Computed values

crystal	space group	case	method	calculated lowest direct band-gap energy E_dir [eV]
triclinic C3H5NTe2	P-1	-	DD-r2SCANH	3.618
orthorhombic RuSb4	C222_1	-	HSE	0.856
tetragonal As2KMg4P	P4/mmm	under 2 GPa	GW (G0W0@r2SCAN)	2.086
Li2MgBr4	Cmmm	-0.8% uniaxial strain along [010]	AM05	4.619
monoclinic BrI2Pt	C2/c	-	r2SCAN0	1.834
monoclinic HfPtS3Se3Zr	Cm	-	TASK	1.482
tetragonal Br4Cl2PdTl2	I4/mmm	-	HSE	1.298
Cd3HgS2Te2	Pmm2	-	LMBJ	1.244
cubic FK3S	Pm-3m	-	LDA	2.607
orthorhombic BaS4Sn3	Cmmm	with the lattice vectors of BaPb3S4	HSE	0.598
double perovskite La2NaO6Ta	-	under biaxial strain of +2.4% in the (100) plane, other dimensions fixed	HSE	5.772
double perovskite Ba2INaO6	-	-	DD-RSH-CAM	6.065